At the r2SCAN meta-GGA level, Co₂Mn (space group P-3m1, No. 164) shows a crystallographic density D_x of 8.08 g/cm3, a signed distance to the hull of all other phases (positive above) of 108 meV/atom, an atomisation energy per atom of 4.27 eV per atom and an electronic DOS g(E_F) of 0.59 per eV per atom.